Calculated properties

bcc Mo Σ9 (221)[11̄0] symmetrical tilt grain boundary containing F, interstitial, 1.12 solute atoms per nm² / LAK + Landauer transport (remark: the same calculation in r2SCAN missed its lab check on pure metals' clean boundaries; may not be converged) / impurity-induced excess boundary resistance (resistance × area): -0.016 fΩ m² / specific resistance: 0.928 fΩ m² / mean electron reflection probability: 51.7 % / Landauer G/A: 0.5565 ×10¹⁵ S/m²
Re₂C (rhenium carbide) [P6₃/mmc], (10-10) top surface, current along [-12-10], single crystal with fully diffuse surfaces / r2SCAN + a Boltzmann size-effect model (remark: not checked against measurements; its bulk resistivity comes from a calculation that missed its lab check) / ρ(295 K) of a square wire, w = h = 5 nm: 42.4 micro-ohm cm / ρ(295 K) of a square wire, w = h = 10 nm: 26.5 micro-ohm cm / ρ(295 K) of a square wire, w = h = 20 nm: 18.5 micro-ohm cm
indium–tantalum neutral-atom pair in isolation, lowest electronic state found, spin-unrestricted / scalar-relativistic LDA (remark: unlike r2SCAN's) / difference between the numbers of majority- and minority-spin electrons at 0.4 Å: 0.00 / difference between the numbers of majority- and minority-spin electrons at 1 Å: 2 / difference between the numbers of majority- and minority-spin electrons at 1.6 Å: 2 / difference between the numbers of majority- and minority-spin electrons at 1.8 Å: 0.00 / difference between the numbers of majority- and minority-spin electrons at 2 Å: 0.00 / difference between the numbers of majority- and minority-spin electrons at 2.2 Å: 0.00
Si (silicon), Li interstitial paired with an O interstitial (Liᵢ–Oᵢ), charge +1, Cs symmetry / RPBE at r2SCAN's lattice / mean bond length d_O–Si from the defect O to its 2 nearest Si atoms (64-atom host supercell, 1×1×1 k-mesh): 1.660 angstrom / Li–O bond length at the defect (64-site supercell, single k-point): 1.870 angstrom
amorphous RuO₂ film on Ru(0001) bearing 3.8 OH/nm² (model of the native oxide on Ru), reaction TiCl4 → TiCl3* + Cl*, 1.57 nm² cell / RPBE//r2SCAN+rVV10 (remark: r2SCAN+rVV10 missed its lab check on barriers; a lower path may exist; a structure isn't fully relaxed; its electronic state is in doubt; one patch of a glass that a learned potential made; the reference surface relaxed to a lower form) / reaction barrier from the adsorbed state: 1.02 eV / ETS relative to the separated reactants: 0.61 eV
amorphous Al₂O₃ surface with an OH density of 7.2 nm⁻², reaction O-H* + MoCl5 → O-MoCl4* + HCl at a full inhibitor layer of phenol (bound by phenol + OH* → C6H5O* + H2O; 3.6 per nm²), 1.11 nm² cell, gas at 10 Pa / transition-state theory on r2SCAN+rVV10 (remark: not checked against measurements; from a constrained structure, not a true saddle; one patch of a glass that a learned potential made; the slab has a lower form; with estimated vibrations) / log10 of the first-order pre-exponential factor for reaction of the adsorbed species in s⁻¹ at 400 °C: 10.3 / log10 k_fwd (k_fwd in s⁻¹, adsorbed reactant) at 400 °C: -6.0
OSiO on Ni/Si-terminated NiSi(111) / RPBE//rev-vdW-DF2 (remark: the same calculation in rev-vdW-DF2 missed its lab check) / E_f [H₂O(g)/SiH₄(g)/H₂(g) reference]: -1.90 eV
OH-terminated α-quartz SiO₂(0001) with 9.7 geminal OH groups per nm², ordered monolayer of the aminosilane C22H49NSi (O-H* + R-SiMe2(NMe2) → O-SiMe2R* + HNMe2, R = octadecyl), 2.44 molecules per nm², 2 per cell / rev-vdW-DF2 (remark: not checked against measurements) / energy change per molecule on reaction of the gas with the uncoated surface (negative if energy is released): -1.71 eV / grafting energy per unit area from the vapour onto the ungrafted surface (negative = favourable): -4.2 eV/nm²
Ge–Si bond cleavage in Ge(SiH₃)(OH)₂-SiH₃ (a cluster model of SiGe) by F⁻ in aqueous solution, 2 further explicit waters, etchant at 1 mol/L, an alternative to the lowest path found, direct path with no adduct / r2SCAN-D4/SMD//B3LYP-D4 (remark: this method missed its lab check; rough, as a constrained structure stands in for a saddle; ωB97M-V's barriers for Ge and SiGe are far above those from measured etch rates) / Gibbs free energy of activation ΔG‡ at 25 °C for the greatest climb from the reactants or any previously reached minimum: 103.7 kJ mol⁻¹
gaseous NiCl2(thf), name: dichloro(tetrahydrofuran)nickel / ωB97M-V//ωB97X-D3(BJ) (remark: not checked against measurements) / vertical ionisation energy (VIE): 10.10 eV / electron affinity (vertical): 1.80 eV / adiabatic electron affinity EA_ad: 2.07 eV / anion VDE: 2.39 eV
clean Ge(001)-(2×1) surface, reaction Si (adatom) + Ge (top layer) → Si (top layer) + Ge (adatom) (an adatom's exchange into the top layer), 2.56 nm² cell / HSE06-D3(BJ)//r2SCAN+rVV10 (remark: not checked against measurements) / reaction energy ΔE: -0.15 eV / ΔE to the best-site product found: -0.28 eV
gaseous Mg(O2CH)2, name: bis(formato)magnesium / ωB97M-V//ωB97X-D3(BJ) / O 2p character of the orbital vacated on vertical ionization: 99 % / r.m.s. radius of the orbital that loses an electron on vertical ionisation: 2.2 angstrom
NaPd₃Si₂ (sodium palladium silicide) [Imm2], r2SCAN structure, axes c < a < b / LAK / ρ₀λ product along a (constant mean free path approximation): 34.8 ×10⁻¹⁶ Ω m² / ρ₀λ product along b (constant mean free path approximation): 27.8 ×10⁻¹⁶ Ω m² / resistivity–mean free path product for transport along c, constant-λ approximation: 32.1 ×10⁻¹⁶ Ω m² / resistivity × mean free path (constant MFP, based on direction-averaged conductivity): 31.3 ×10⁻¹⁶ Ω m²
bare Cu2O(111), ordered monolayer of the thiol C4H10S (R-SH → RS* + H*, R = butyl, H* on a surface anion), 4.84 molecules per nm², 3 per cell / r2SCAN+rVV10 on rev-vdW-DF2 geometries (remark: this kind of calculation missed its lab check; such changes were mostly too negative; a non-stoichiometric surface may be more stable; the molecules pull a cation off the surface, and may etch it) / vacuum level shift ΔE_vac on coating, excluding band bending: -1.06 eV
aqueous cleavage of the Si-P bond of SiH2(OH)-PH2 (a cluster model of phosphorus-doped silicon) by HF, 3 further explicit waters, etchant at 1 mol/L, associative path / r2SCAN-D4/SMD//B3LYP-D4 (remark: this method missed its lab check; in ωB97M-V/SMD it lies below a neighboring minimum, so is no barrier from that side) / Gibbs energy of the Si–P cleavage/H-transfer transition state TS2 at 25 °C relative to the reactants at infinite separation: 39.9 kJ mol⁻¹
splitting of a free SCl₂ molecule into neutral SCl and Cl fragments / r2SCAN-D4//ωB97X-D3(BJ) (remark: not checked against measurements) / dissociation energy at 0 K: 2.59 eV